When cubic Li2MgPb (Fm-3m, cubic) is calculated with MACE-MPA-0 (machine-learned potential) (remark: without LO-TO splitting), the ω_max(Γ) is 283 cm⁻¹.

We ran PBE on W3NbS6Se2 (P3m1) (remark: doubtful) and found that its D(E) averaged from about 0.4 eV below to about 0.4 eV above EF is 0.198 states/eV per atom.

We ran r2SCAN on orthorhombic Au3Cu3Sn2 (Amm2, orthorhombic) (-4.5% uniaxial strain parallel to [010]) and found that its unit cell dimension a is 4.313 Å, its unit-cell edge length b is 5.887 Å, its c-axis lattice parameter is 10.65 Å, its density is 12.52 g cm⁻³, its mean nearest-neighbour distance is 2.664 Å and its minimum first-shell coordination distance d_min of Sn is 2.750 Å.

When YGaN2 (P-4m2) is calculated with PET-MAD-S 1.6 (machine-learned potential), the lowest optical phonon frequency at Γ (imaginary shown as negative) is 178.0 cm⁻¹.